Within r²SCAN+rVV10, the reaction Al(CO)2* + 3 F* → Al vacancy + AlF3(CO)2(g) at a top Al atom (originally bonded to 2 O and 2 F) on amorphous Al2O3 with 7.2 F per nm² (1.11 nm² cell) (remark: not checked against measurements; a state may be metastable; one patch of a glass that a learned potential made; the surface is metastable, as it has a lower form) is found to have a desorption energy of the etch product of 2.10 eV.